Computed values

Co2 Ta1 Ti1 (P4/mmm) | r2SCAN meta-GGA | lattice constant a: 2.829 Å | lattice constant c: 6.619 Å
Pd3PtGe2 (C2/c), Bi substituting for Ge, 1 in 8 | r2SCAN meta-GGA | density of states within about 0.4 eV of the Fermi level: 0.279 states/eV per atom
Ta3CSe3, neutral Ta vacancy in a sheet, 28-atom cell, from the pure elements | r2SCAN meta-GGA | formation energy: 3.7 eV
N1 Sr3 Zn1 (Pm$\bar{3}$m), neutral vacancy on the Zn sublattice, 35-atom cell, from the pure elements | r2SCAN meta-GGA | formation energy: 0.4 eV
Ir1 Mg1 Nb1 Ni1 (F$\bar{4}$3m) | r2SCAN meta-GGA | density of states within about 0.4 eV of the Fermi level: 0.809 states/eV per atom
Ag7 Au2 (P$\bar{6}$2m), Pt dopant on an Ag site (11-fold site), 1 in 21 | HSEsol | density of states within about 0.4 eV of the Fermi level: 0.245 states/eV per atom
LaTeSe2O (P4/nmm) | r2SCAN meta-GGA | volume: 24 Å³ per atom
PH4I (P4/nmm), Ge substituting for P, 1 in 8 | PBEsol+D3(BJ) (remark: doubtful: the moment doesn't fit the electron count, so bands are partly filled on this k-mesh) | net spin moment of the cell: 0.850 μB | largest spin moment on one atom: 0.090 μB
Au2 F8 Sb1 (C2/m), two-dimensional structure, 1 layer | r2SCAN+D3(BJ) (remark: doubtful: it includes the strain energy of another functional's geometry) | formation energy: -1.6 eV per atom
Ge6 S1 Se3 Te2 (P3m1), neutral S on the Se site (site 2 of 3), 36-atom cell, from the pure elements | PBEsol+SOC (remark: doubtful: it includes the strain energy of another functional's geometry) | formation energy: 0.1 eV
Mg1 Rb2 Sn1 Te4 (I$\bar{4}$2m) | r2SCAN meta-GGA | bulk modulus: 17 GPa
M-type GdTaO4 (C2/c), (010) surface, 16.5 Å film | HSE06 hybrid DFT | theoretical band gap: 5.2 eV